the reaction CH2CHC(O)CHCCHC* + O* → CHCHC(O)CHCCHC* + OH* on Ru(0001) | harmonic transition-state theory on optB88-vdW//rev-vdW-DF2 (remark: the same calculation in rev-vdW-DF2 missed its lab check on barriers) | log10 of the forward rate constant in s⁻¹ (200 °C, per site at unit coverages) -3.1 | log10 of the forward rate constant in s⁻¹ (300 °C, per site at unit coverages) -0.3 | log10 of the forward rate constant in s⁻¹ (400 °C, per site at unit coverages) 1.7 | log10 of the backward rate constant in s⁻¹ (300 °C, per site at unit coverages) 3.7
the reaction SiCl2N(CH3)2* → SiClN(CH3)2* + Cl* on Co/Si-terminated CoSi(100) | harmonic transition-state theory on RPBE//rev-vdW-DF2 | log10 of the forward rate constant in s⁻¹ (200 °C) 5.5 | log10 of the forward rate constant in s⁻¹ (300 °C) 6.8 | log10 of the forward rate constant in s⁻¹ (400 °C) 7.7 | log10 of the backward rate constant in s⁻¹ (300 °C, per site at unit coverages) 8.4
SiH₃N(CH₃)₂(a) → SiH₂N(CH₃)₂(a) + H(a) on the Si-terminated (111) face of CoSi₂ | harmonic transition-state theory on rev-vdW-DF2 (remark: this method missed its lab check on barriers; the saddle is mainly another motion than the bond's breaking) | log10 of the forward rate constant in s⁻¹ (200 °C) 8.5 | log10 of the forward rate constant in s⁻¹ (300 °C) 9.2 | log10 of the forward rate constant in s⁻¹ (400 °C) 9.7 | log10 of the backward rate constant in s⁻¹ (300 °C, per site at unit coverages) -0.4 | log10 of the reaction probability per collision from the gas (300 °C) -0.9
dissociation of adsorbed SiF₂(CH₃)₂ into adsorbed SiF(CH₃)₂ and F on Mo(110) | harmonic transition-state theory on rev-vdW-DF2 (remark: this method missed its lab check on barriers) | log10 of the forward rate constant in s⁻¹ (200 °C) 5.8 | log10 of the forward rate constant in s⁻¹ (300 °C) 6.6 | log10 of the forward rate constant in s⁻¹ (400 °C) 7.2 | log10 of the backward rate constant in s⁻¹ (300 °C, per site at unit coverages) 2.6 | log10 of the reaction probability per collision from the gas (300 °C) -5.7
*Mo(HF)(NH)F₅ → *Mo(NH)F₅ + *HF on β-Mo₂N(001) (Mo/N-terminated) | harmonic transition-state theory on rev-vdW-DF2 (remark: this method missed its lab check on barriers; a bond is so stretched that an adsorbate may be little more than its pieces; only an estimate, as no saddle converged) | log10 of the forward rate constant in s⁻¹ (200 °C) 12.9 | log10 of the forward rate constant in s⁻¹ (300 °C) 12.8 | log10 of the forward rate constant in s⁻¹ (400 °C) 12.8
the reaction CHCHCCHCH* → CHCHCCH* + CH* on Cu(111) | harmonic transition-state theory on RPBE//rev-vdW-DF2 | log10 of the forward rate constant in s⁻¹ (200 °C) -8.5 | log10 of the forward rate constant in s⁻¹ (300 °C) -4.7 | log10 of the forward rate constant in s⁻¹ (400 °C) -2.0 | log10 of the backward rate constant in s⁻¹ (300 °C, per site at unit coverages) 7.3
N atom transfer from adsorbed CH₃CH(CH₃)NC(CH₃)N to the Al-terminated θ-CuAl₂(001) surface, leaving CH₃CH(CH₃)NCCH₃* | harmonic transition-state theory on RPBE//rev-vdW-DF2 | log10 of the forward rate constant in s⁻¹ (200 °C) 1.2 | log10 of the forward rate constant in s⁻¹ (300 °C) 3.1 | log10 of the forward rate constant in s⁻¹ (400 °C) 4.5 | log10 of the backward rate constant in s⁻¹ (300 °C, per site at unit coverages) 4.8
the reaction Ti(NH2)Br* + H* → Ti(NH2)* + HBr* on N/Ti-terminated TiN(100) | harmonic transition-state theory on rev-vdW-DF2 (remark: this method missed its lab check on barriers; freeing the products takes more than this barrier; a lower minimum lies just before the saddle; a reactant or product has no intact minimum) | log10 of the forward rate constant in s⁻¹ (200 °C, per site at unit coverages) -16.1 | log10 of the forward rate constant in s⁻¹ (300 °C, per site at unit coverages) -10.9 | log10 of the forward rate constant in s⁻¹ (400 °C, per site at unit coverages) -7.3
AlHCl* → AlH* + Cl* on Al/Ni-terminated NiAl(110) | harmonic transition-state theory on optB88-vdW//rev-vdW-DF2 (remark: the same calculation in rev-vdW-DF2 missed its lab check on barriers; the saddle has no imaginary mode on a rigid slab) | log10 of the forward rate constant in s⁻¹ (200 °C) 6.1 | log10 of the forward rate constant in s⁻¹ (300 °C) 7.2 | log10 of the forward rate constant in s⁻¹ (400 °C) 8.0 | log10 of the backward rate constant in s⁻¹ (300 °C, per site at unit coverages) 12.3
surface step CCC(ads) → C2(ads) + C(ads) on C54-phase TiSi₂(111) with Si termination | harmonic transition-state theory on rev-vdW-DF2 (remark: this method missed its lab check on barriers; the surface itself rearranges) | log10 of the forward rate constant in s⁻¹ (200 °C) 0.5 | log10 of the forward rate constant in s⁻¹ (300 °C) 2.8 | log10 of the forward rate constant in s⁻¹ (400 °C) 4.4 | log10 of the backward rate constant in s⁻¹ (300 °C, per site at unit coverages) 3.5
surface reaction Al(C₂H₅)Cl* → Al(C₂H₅)* + Cl* on the Al-terminated γ-TiAl(110) surface | harmonic transition-state theory on r²SCAN+rVV10//rev-vdW-DF2 (remark: the same calculation in rev-vdW-DF2 missed its lab check on barriers; the slab's lower magnetic state isn't used) | log10 of the forward rate constant in s⁻¹ (200 °C) 10.3 | log10 of the forward rate constant in s⁻¹ (300 °C) 10.7 | log10 of the forward rate constant in s⁻¹ (400 °C) 11.0 | log10 of the backward rate constant in s⁻¹ (300 °C, per site at unit coverages) 11.9
CH₃CH(CH₃)NCH* → CH₃C(CH₃)NCH* + H* on Ni/Si-terminated NiSi(111) | harmonic transition-state theory on r²SCAN+rVV10//rev-vdW-DF2 (remark: the same calculation in rev-vdW-DF2 missed its lab check on barriers) | log10 of the forward rate constant in s⁻¹ (200 °C) 2.6 | log10 of the forward rate constant in s⁻¹ (300 °C) 4.3 | log10 of the forward rate constant in s⁻¹ (400 °C) 5.5 | log10 of the backward rate constant in s⁻¹ (300 °C, per site at unit coverages) 1.6
reaction Zn(C2H5)(hfac)* → Zn(hfac)* + C2H5* on Ir(111), hfac: hexafluoroacetylacetonate | harmonic transition-state theory on r²SCAN+rVV10//rev-vdW-DF2 (remark: the same calculation in rev-vdW-DF2 missed its lab check on barriers) | log10 of the forward rate constant in s⁻¹ (200 °C) 10.9 | log10 of the forward rate constant in s⁻¹ (300 °C) 11.2 | log10 of the forward rate constant in s⁻¹ (400 °C) 11.4 | log10 of the backward rate constant in s⁻¹ (300 °C, per site at unit coverages) 9.1 | log10 of the reaction probability per collision from the gas (300 °C) 0.0
CH₃CCHCCH₃* → CH₃CCHCCH₂* + H* on Al/Ir-terminated IrAl(110) | harmonic transition-state theory on optB88-vdW//rev-vdW-DF2 (remark: the same calculation in rev-vdW-DF2 missed its lab check on barriers) | log10 of the forward rate constant in s⁻¹ (200 °C) 1.0 | log10 of the forward rate constant in s⁻¹ (300 °C) 3.0 | log10 of the forward rate constant in s⁻¹ (400 °C) 4.4 | log10 of the backward rate constant in s⁻¹ (300 °C, per site at unit coverages) 6.0
CH₃C(CH₂)CH₂(a) → CH₃C(CH)CH₂(a) + H(a) on the Al-terminated (100) face of RuAl | harmonic transition-state theory on optB88-vdW//rev-vdW-DF2 (remark: the same calculation in rev-vdW-DF2 missed its lab check on barriers) | log10 of the forward rate constant in s⁻¹ (200 °C) -1.4 | log10 of the forward rate constant in s⁻¹ (300 °C) 1.2 | log10 of the forward rate constant in s⁻¹ (400 °C) 3.0 | log10 of the backward rate constant in s⁻¹ (300 °C, per site at unit coverages) 5.7
SiBr₂Cl₂* → SiBr₂Cl* + Cl* on Si-terminated TiSi(210) (b < c < a) | harmonic transition-state theory on optB88-vdW//rev-vdW-DF2 (remark: the same calculation in rev-vdW-DF2 missed its lab check on barriers; only an estimate, as no saddle converged) | log10 of the forward rate constant in s⁻¹ (200 °C) 9.1 | log10 of the forward rate constant in s⁻¹ (300 °C) 9.6 | log10 of the forward rate constant in s⁻¹ (400 °C) 10.0 | log10 of the backward rate constant in s⁻¹ (300 °C, per site at unit coverages) -7.3 | log10 of the reaction probability per collision from the gas (300 °C) -0.7
transfer of one H atom from adsorbed cyclo[CH₂CH₂CH₂CH₂CH] to the surface, giving cyclo[CH₂CH₂CH₂CHCH]*, on the silicon-terminated (110) facet of Mo₃Si | harmonic transition-state theory on rev-vdW-DF2 (remark: this method missed its lab check on barriers) | log10 of the forward rate constant in s⁻¹ (200 °C) 2.5 | log10 of the forward rate constant in s⁻¹ (300 °C) 4.3 | log10 of the forward rate constant in s⁻¹ (400 °C) 5.6 | log10 of the backward rate constant in s⁻¹ (300 °C, per site at unit coverages) 9.6
Mo(CO)₂* → Mo(CO)* + CO* on the Si-terminated (101̄1) surface of hexagonal MoSi₂ | harmonic transition-state theory on r²SCAN+rVV10//rev-vdW-DF2 (remark: the same calculation in rev-vdW-DF2 missed its lab check on barriers; the surface itself rearranges; only an estimate, as no saddle converged) | log10 of the forward rate constant in s⁻¹ (200 °C) 4.0 | log10 of the forward rate constant in s⁻¹ (300 °C) 5.5 | log10 of the forward rate constant in s⁻¹ (400 °C) 6.6
the reaction W((CH3)3CN)2* + O* → W(CH3C(CH2)(CH3)N)((CH3)3CN)* + OH* on W(110) | harmonic transition-state theory on r²SCAN+rVV10//rev-vdW-DF2 (remark: the same calculation in rev-vdW-DF2 missed its lab check on barriers) | log10 of the forward rate constant in s⁻¹ (200 °C, per site at unit coverages) -1.7 | log10 of the forward rate constant in s⁻¹ (300 °C, per site at unit coverages) 0.6 | log10 of the forward rate constant in s⁻¹ (400 °C, per site at unit coverages) 2.2
decomposition of adsorbed Rh(CH₂CHCH₂)(CO) to adsorbed Rh(CH₂CHCH₂) and adsorbed CO on the Rh(111) surface | harmonic transition-state theory on r²SCAN+rVV10//rev-vdW-DF2 (remark: the same calculation in rev-vdW-DF2 missed its lab check on barriers; an earlier saddle may be higher; the slab's lower magnetic state isn't used) | log10 of the forward rate constant in s⁻¹ (200 °C) 10.5 | log10 of the forward rate constant in s⁻¹ (300 °C) 10.9 | log10 of the forward rate constant in s⁻¹ (400 °C) 11.1 | log10 of the backward rate constant in s⁻¹ (300 °C, per site at unit coverages) 11.6
SiH₃CH₃* → SiH₂CH₃* + H* on Si-terminated HfSi(210) (b < c < a) | harmonic transition-state theory on optB88-vdW//rev-vdW-DF2 (remark: the same calculation in rev-vdW-DF2 missed its lab check on barriers) | log10 of the forward rate constant in s⁻¹ (200 °C) 11.4 | log10 of the forward rate constant in s⁻¹ (300 °C) 11.7 | log10 of the forward rate constant in s⁻¹ (400 °C) 11.9 | log10 of the backward rate constant in s⁻¹ (300 °C, per site at unit coverages) 11.2 | log10 of the reaction probability per collision from the gas (300 °C) 0.0
surface reaction HBr* + O* → OH* + Br* on the Si-terminated Mo₅Si₃(110) surface | harmonic transition-state theory on rev-vdW-DF2 (remark: this method missed its lab check on barriers) | log10 of the forward rate constant in s⁻¹ (200 °C, per site at unit coverages) 11.7 | log10 of the forward rate constant in s⁻¹ (300 °C, per site at unit coverages) 11.8 | log10 of the forward rate constant in s⁻¹ (400 °C, per site at unit coverages) 11.9 | log10 of the backward rate constant in s⁻¹ (300 °C, per site at unit coverages) 2.5
decomposition of adsorbed OCCHCO to adsorbed CHCO and adsorbed CO on the Co(0001) surface | harmonic transition-state theory on RPBE//rev-vdW-DF2 | log10 of the forward rate constant in s⁻¹ (200 °C) 11.1 | log10 of the forward rate constant in s⁻¹ (300 °C) 11.5 | log10 of the forward rate constant in s⁻¹ (400 °C) 11.9 | log10 of the backward rate constant in s⁻¹ (300 °C, per site at unit coverages) 1.7
decomposition of adsorbed Al(CH₃CH(CH₂)CH₃)3Cl to adsorbed Al(CH₃CH(CH₂)CH₃)2Cl and adsorbed CH₃CH(CH₂)CH₃ on Al₃Ti(110) with Al termination | harmonic transition-state theory on RPBE//rev-vdW-DF2 (remark: no saddle, as the path falls straight to the products) | log10 of the forward rate constant in s⁻¹ (200 °C) 8.4 | log10 of the forward rate constant in s⁻¹ (300 °C) 9.2 | log10 of the forward rate constant in s⁻¹ (400 °C) 9.7 | log10 of the backward rate constant in s⁻¹ (300 °C, per site at unit coverages) 7.1